First-principles data

triclinic C28H28N2O8 (P-1) by r2SCAN+rVV10 → mean Bader basin volume (C) 9.8 Å³, mean Bader basin volume (H) 5.8 Å³, mean Bader basin volume (O) 16.9 Å³, mean Bader basin volume (N) 12.0 Å³
orthorhombic C9H11ClCuN6 (Pmn21) by r2SCAN+rVV10 → mean Bader basin volume (Cu) 11.0 Å³, mean Bader basin volume (C) 10.5 Å³, mean Bader basin volume (N) 13.3 Å³, mean Bader basin volume (H) 5.6 Å³, mean Bader basin volume (Cl) 34.1 Å³